formula	symmetry	system	functional	remark	substitution energy E_sub [eV]
CaCdC2O6	R-3	Ga substituting for C, 1 in 8	SevenNet-0 (machine-learned potential)	-	2.13
GaSn	I-4m2	Bi substituting for Sn, 1 in 16	r2SCAN	doubtful: it includes the strain energy of another functional's geometry	-0.11
HfZrTiN3	P3m1	Mo substituting for Hf, 1 in 4	r2SCAN	doubtful: it includes the strain energy of another functional's geometry	3.05
silicon carbide (SiC)	Imm2, orthorhombic	substitutional Ga impurity at the Si site, -3% (110) epitaxial strain, dopant fraction 1/16	PBE	doubtful: it includes the strain energy of another functional's geometry	2.97
Si4Ge3C	P-43m, cubic	substitutional Mg impurity at the Si site, sublattice concentration 1/16	SevenNet-0 (machine-learned potential)	-	0.10
Y2CN3Br	Cmmm, orthorhombic	substitutional O impurity at the N site (next to 4 Y), sublattice concentration 1/12	MACE-MPA-0 (machine-learned potential)	-	-3.77
Hg2STe	R3m	Au substituting for Hg (next to 3 S and 1 Te), 1 in 14	PBEsol	doubtful: it includes the strain energy of another functional's geometry	0.78
D019 Mg0.25Cd0.75	P6_3/mmc, hexagonal	substitutional Li impurity at the Cd site, sublattice concentration 1/18	PBEsol	doubtful	-0.50
ordered AlAs0.8Sb0.2	I-4, tetragonal	substitutional Si impurity at the Sb site, sublattice concentration 1/4	PBE	-	1.35
ordered SnSSe0.5Te0.5	P1, triclinic	substitutional Br impurity at the S site (site 4 of 4), sublattice concentration 1/8	rVV10	-	-0.64
GST124 (GeSb2Te4)	R3m, rhombohedral	substitutional P impurity at the Te site (next to 3 Sb), sublattice concentration 1/16	PET-OMat-S (machine-learned potential)	-	0.57
6H-zinc(II) selenide	-	substitutional In impurity at the Zn site (site 1 of 3), sublattice concentration 1/18	PBE	doubtful: it includes the strain energy of another functional's geometry	1.32
half-Heusler ScNiSb	F-43m, cubic	substitutional Ge impurity at the Sb site, sublattice concentration 1/8	PBE	-	0.65
ordered GaSe0.25S0.75	P3m1, trigonal	substitutional Cl impurity at the Se site, sublattice concentration 1/4	PBE+D3(BJ)	-	0.54
HfTaS3Se	P3m1, trigonal	substitutional Nb impurity at the Hf site, sublattice concentration 1/4	LDA	doubtful: it includes the strain energy of another functional's geometry	1.57
LuOs3B2	P6/mmm	Ru substituting for Os, 1 in 18	PBEsol	-	-0.34
ordered Zr0.25Ti0.75Si2	Cm, monoclinic	substitutional Hf impurity at the Ti site (site 2 of 2), sublattice concentration 1/6	PBEsol	-	0.12
ordered Hf1.5Zr0.5CN	I4/mmm, tetragonal	substitutional S impurity at the N site, sublattice concentration 1/8	TPSS	doubtful: it includes the strain energy of another functional's geometry	2.11
Ga2AlP3 (gallium aluminum phosphide)	P3m1, trigonal	substitutional Zn impurity at the Ga site (site 2 of 2), sublattice concentration 1/8	PBE	doubtful	0.97
RuNiSi4 (ruthenium nickel silicide)	P4/mmm, tetragonal	substitutional Ag impurity at the Ru site, sublattice concentration 1/4	PBE	-	2.21
γ-germanium(IV) nitride	-	substitutional Al impurity at the Ge site (4-fold site), sublattice concentration 1/12	PET-OMat-S+D3(BJ) (machine-learned potential)	-	-1.30
ZnTlGaO4 (zinc thallium gallium oxide)	R3m, rhombohedral	substitutional Cl impurity at the O site (next to 1 Ga), sublattice concentration 1/16	WC	doubtful: it includes the strain energy of another functional's geometry	2.38
stannite-type Cu2CdSnTe4	-	substitutional Zn impurity at the Cu site, sublattice concentration 1/8	SevenNet-l3i5 (machine-learned potential)	-	-0.62
ordered GaAs0.25P0.25Sb0.5	Pm, monoclinic	substitutional S impurity at the P site, sublattice concentration 1/4	PBE	-	0.21
magnesium scandium selenide (MgSc2Se4)	I4_1/amd, tetragonal	substitutional Bi impurity at the Mg site, sublattice concentration 1/4	AM05	doubtful: it includes the strain energy of another functional's geometry	2.96
ordered Sn0.1Ge0.6Si0.3	R3m, rhombohedral	substitutional Ga impurity at the Ge site (site 3 of 6), sublattice concentration 1/18	PBE	doubtful: it relaxed to a cell whose proportions differ from the given one's by over 8%	0.07
intermetallic RhAl2	Fm-3m, cubic	substitutional Ni impurity at the Al site, sublattice concentration 1/16	r2SCAN	doubtful	1.54
lanthanum yttrium oxide (LaYO3)	P3m1, trigonal	substitutional Pb impurity at the Y site, sublattice concentration 1/6	PBEsol	-	7.01
gallium(II) sulfide (GaS)	R-3m, rhombohedral	substitutional Ge impurity at the Ga site, +2.4% (0001) epitaxial strain, dopant fraction 1/14	r2SCAN+D3(BJ)	doubtful: it includes the strain energy of another functional's geometry	2.20
WSSe	P-3m1, trigonal	substitutional Br impurity at the Se site, sublattice concentration 1/8	PET-OMAD-S+D3(BJ) (machine-learned potential)	-	0.78
kyanite (Al2SiO5)	P-1, triclinic	substitutional Pb impurity at the Al site (site 3 of 4), sublattice concentration 1/8	LDA	doubtful: it includes the strain energy of another functional's geometry	8.18
HfSnS4 (hafnium tin sulfide)	P-3m1, trigonal	substitutional Bi impurity at the Hf site, sublattice concentration 1/4	r2SCAN	doubtful: it includes the strain energy of another functional's geometry	5.56